| Formula | Symmetry | Case | Functional | Result |
|---|---|---|---|---|
| SnRb2F4 | Pnma | - | DD-RSH-CAM | theoretical DD-RSH-CAM band gap 4.25 eV |
| RuHf2Te2 | I4/mmm | (001) slab | r²SCAN+rVV10 | specific surface energy 0.3 J/m² |
| Ba4InN2 | C2/m | - | r²SCAN+rVV10 | E_form -0.6 eV per atom |
| Ta2NaN3 | P-3m1 | (01-13) slab | r2SCAN meta-GGA | work function Φ 2.1 eV |